* PdK₂As₂ (#63), (010) face, K termination above 2 As: r²SCAN+rVV10 surface energy 0.35 J/m²
* tetragonal Mo₂N, As as a dilute alloying solute: DFT-r2SCAN (remark: it replaces Mo) heat of solution at saturation 2.39 eV, change of volume 6.6 Å³ per solute atom